Computed values

AlGaLaPt2 (space group I-4m2); r2SCAN; electrons per atom (filled shells, La 5d): 2.0; band centre from the Fermi level (filled shells, La 5d): -2.74 eV; electrons per atom (filled shells, La 4f): 0.2; band centre from the Fermi level (filled shells, La 4f): -2.03 eV; electrons per atom (filled shells, Pt 5d): 9.0; band centre from the Fermi level (filled shells, Pt 5d): -3.74 eV
Ce2LaPbSn6 (space group Cmmm); r2SCAN; electrons per atom (filled shells, La 5d): 2.4; band centre from the Fermi level (filled shells, La 5d): -2.72 eV; electrons per atom (filled shells, La 4f): 0.2; band centre from the Fermi level (filled shells, La 4f): -1.13 eV; electrons per atom (filled shells, Ce 5d): 2.3; band centre from the Fermi level (filled shells, Ce 5d): -2.25 eV
AgCl6KU (space group P-31c); r²SCAN+U; electrons per atom (filled shells, K 3p): 6.0; band centre from the valence band top (filled shells, K 3p): -12.39 eV; electrons per atom (filled shells, Ag 4d): 9.9; band centre from the valence band top (filled shells, Ag 4d): -1.61 eV; electrons per atom (filled shells, U 6d): 2.1; electrons per atom (filled shells, U 5f): 2.8
LuO2Rb (space group P6_3/mmc); r2SCAN; electrons per atom (filled shells, O 2p): 5.1; band centre from the valence band top (filled shells, O 2p): -1.62 eV